Within r2SCAN+U, MnNi3O4 (C2/m, no. 12) is found to have a largest atomic moment of 4.18 μB, a magnetisation of 0.00 T and a lead of parallel spins over the best other order of -97 meV per magnetic atom.
Within DFT (r2SCAN), alpha-RuP4 (P21/c, no. 14) is found to have a density of 4.82 g/cm³, an energy above competing phases of 17 meV/atom and a cohesive energy of 4.48 eV/atom. In experiments on it, the density is 4.86 g/cm³ (r (CdP4 type), 298 K, X-ray density).
Within r2SCAN+rVV10, ordered Ba0.5Sr0.5Hf0.5Zr0.5O3 (P4mm, no. 99) is found to have a volume of 14.3 Å³ per atom.
Within DFT (r2SCAN), BiLiTe2 (R-3m, no. 166) is found to have a net moment of 0.00 μB per atom.
ThNiAl (P-62m) was studied in DFT (r2SCAN), where its energy of formation equals -0.60 eV per atom.
Within a learned potential, on a structure that the potential relaxed and DFT didn't, BaK2Te3 (Cmcm, no. 63) is found to have a volume by a learned potential, on a structure that it relaxed and DFT didn't of 40.39 Å³ per atom, a formation energy by a learned potential, on a structure that it relaxed and DFT didn't of -1.273 eV per atom and an energy above rivals by a learned potential, on a structure that it relaxed and DFT didn't of 78 meV per atom.
PdLi2H2 (I4/mmm, no. 139) was studied in DFT (r2SCAN), where its highest vibration at Γ, without the longitudinal shift equals 1809 cm⁻¹, its lowest optical vibration equals 260 cm⁻¹ and its frequency of H in step with its own copies equals 1056 cm⁻¹.
Within DFT (r2SCAN), PdMg (P4/mmm, no. 123) is found to have an energy of formation of -0.72 eV per atom.
RhNa4H4 (I4/m, no. 87) was studied in r2SCAN+rVV10, where its least plasma energy over polarisations equals 2.47 eV, its share of sunlight that a flat surface absorbs equals 60 %, its plasmonic quality −ε1/ε2 at 633 nm equals 0.00, its reflectance at 633 nm equals 36 %, its transmittance of daylight through a film 10 nm thick equals 88 % and its contrast of the reflectance between polarisations at 633 nm equals 77 points.
Within DFT (r2SCAN), Mg2Zr2S5 (P-3m1) is found to have a volume of 19.6 Å³ per atom.
ZrInNaBr6 (R3, no. 146) (gap: HSE06, wavelength: 589, thickness: 500) was studied in an independent-particle absorption spectrum (r2SCAN, shifted to HSE06's gap), where its calculated height of the onset of absorption above the band gap equals 0.11 eV, its spread of the onset of absorption between polarisations equals 0.00 eV, its absorption coefficient at 589 nm equals 0.00 per μm, its limiting solar efficiency of a film 500 nm thick equals 4.2 %, its refractive index at 589 nm equals 2.29 and its birefringence at 589 nm equals 0.249.
CuAgBaGeSe4 (I-4, no. 82) was studied in DFT (r2SCAN), where its net moment equals 0.00 μB per atom.